First-principles data

At the GGA-PBEsol level, Sr2ZnNBi (P21/m) shows a ΔEf of -0.72 eV atom⁻¹.